Calculated properties

Na2Ge2Se5 [Pna21] was studied in r2SCAN+rVV10 shifted to the HSE06 gap, where its refractive index at 589 nm (along a) equals 2.62, its refractive index at 589 nm (along b) equals 2.63 and its refractive index at 589 nm (along c) equals 2.78.
Within r²SCAN, Ti$_{2}$Rh$_{5}$Al [Pbam, #55] is found to have a shear modulus of 108 GPa, a Young's modulus of 279 GPa, a Poisson ratio of 0.30, a density of 9.49 g/cm³, a hydrostatic bulk modulus of 231 GPa and a universal anisotropy index of 0.54.